First-principles data

Calculations on an isolated slab with 8 metal-atom layers built from bulk P42/nmc Hf₀.₅Zr₀.₅O₂ in the (101) orientation (indexed with a = 3.6 Å, b = 3.6 Å, c = 5.2 Å, alternating Hf/Zr layers, coverage of 4 H₂O per 45 Å² surface cell on each side) with r2SCAN on r2SCAN+rVV10 geometries (remark: not checked against measurements; sensitive to the arrangement of H) yield a magnitude of the difference between its faces' vacuum levels of 0.02 eV.